Simulation summary

Ge diffusion along the symmetric tilt grain boundary of hcp Ru with boundary plane (101̄1) and tilt axis [12̄10] / GGA-PBEsol (remark: the same calculation in r2SCAN missed its lab check) / ΔE_seg (reference: most stable solute site in bulk Ru, negative = segregation favored) -0.72 eV